Crystal  Symmetry  System  Theory  Remark  CBM depth below vacuum [eV]  observed
TiGeO4  Cmmm  (010) surface, 12.9 Å film  PBEsol  -  6.42  -
α-elemental tin  Fd-3m  (001) face, H-terminated 10.0 Å slab  PBE  -  4.43  -
Mg4H2O5  P-3m1  sheet, 2 layers  LDA  -  1.11  -
w-boron nitride  P6_3mc  (10-10) face, t_film = 6.6 Å  PBEsol  -  1.41  BN (cubic, F-43m): electron affinity -0.3 eV
CsCNS  Pnma  (100) surface, 7.9 Å film  revTPSS  -  1.07  -
antifluorite Rb2Se  Fm-3m  (110) surface, 17.2 Å film  PBE+D3  -  1.80  -
ordered SrHf0.5Ti0.5O3  I4/m  (100) face, t_film = 5.6 Å  PBE  -  1.69  -
SnGe4Si  P3m1  (11-20) face, H-terminated 8.3 Å slab  HSE06  -  3.39  -
WSSe  R3m  freestanding sheet, layer number N = 1  HSE06@PBE  doubtful  2.92  -
GeSc2Se2Te2  Imm2  (100) surface, 8.4 Å film  PBEsol  -  4.15  -
ordered Ga0.5Al0.5N  Cm  (010) face, t_film = 7.9 Å  HSE06@PBE  -  3.25  -
zinc monosulfide (ZnS)  -  slab model of the (10-10) surface, approx. thickness 13 Å, O instead of the outermost S  PBEsol  -  4.15  -
magnesium titanium trioxide (MgTiO3)  -  freestanding sheet  r²SCAN+D3(BJ)-ATM  -  1.44  -
BAlN2  -  slab model of the (11-20) surface, roughly 9 angstroms thick, using the ordered phase's crystallographic axes  PBE0@PBE  -  1.74  -
Rb2LiFeF6  P-3m1  (11-20) surface, 12.1 Å film  PBEsol  -  4.81  -
Hf2ZrS6  C2/m  freestanding sheet, layer number N = 1  LDA  -  5.54  -
ordered AlP0.5As0.25Sb0.25  Cm  (010) face, t_film = 6.1 Å  PBE+D4  -  5.17  -
ordered InSe0.5S0.5  -  freestanding sheet  PBE  doubtful  4.70  -
InGaAlBSb4  Cm  (010) face, t_film = 4.3 Å  PBE  -  3.94  -
fergusonite yttrium orthoniobate  C2/c  (010) face, t_film = 10.9 Å  r²SCAN+D3(BJ)-ATM  -  3.46  -
ordered Sb2S0.5Se0.5Te2  Pm  freestanding sheet, 2 monolayers  PBE+D3(BJ)  doubtful  5.09  -
MgCdZnO3  P3m1  (11-20) face, t_film = 4.7 Å  PBE  -  4.27  -
zinc tin trioxide (ZnSnO3)  C2/m  (001) face, t_film = 15.1 Å  PBEsol  -  6.02  -
CdZn2S2Se  Imm2  (100) face, t_film = 3.9 Å  PBEsol  -  3.49  -
Si  Ia-3  (001) surface, 13.3 Å film, hydrogen-capped  HSE06  -  4.02  -
alpha-quartz germanium(IV) oxide  -  (0001) face, t_film = 5.8 Å  HSEsol  -  5.99  -
GeSb2SeTe3  R3m  freestanding sheet, 2 monolayers  PBE  doubtful  4.27  -
lonsdaleite germanium  -  (10-11) face, H-terminated 14.0 Å slab  PBE  -  3.86  -
θ-aluminum(III) oxide  C2/m  (100) face, t_film = 5.8 Å  HSE06  -  2.39  Al2O3 (phase not stated): electron affinity 1.92 eV
cesium calcium tribromide (CsCaBr3)  P6_3/mmc  (10-10) face, t_film = 13.4 Å  LDA  -  2.22  -
ordered Ga0.5Al0.5As  P3m1  (11-20) face, t_film = 10.0 Å  HSE06  -  3.76  -
dilithium oxide (Li2O)  Fm-3m  (111) face, t_film = 10.6 Å  HSE06@PBE  -  0.89  -